PBEsol+D3 run on CaAgLaGa (space group F-43m, No. 216) finished: DOS within ~0.2 eV of EF = 0.667 states/eV per atom, mean Fermi speed = 4.299 10⁵ m/s
PET-OMat-S+D3(BJ) (machine-learned potential) run on HgZn2S3 (space group P6_3mc, No. 186) finished: stiffness matrix element C44 = 23.67 GPa, VRH Poisson's ratio = 0.331, longitudinal sound speed in the polycrystalline material = 4.315 km/s, vt (polycrystal) = 2.168 km/s, elastic Debye temperature θD = 260.5 K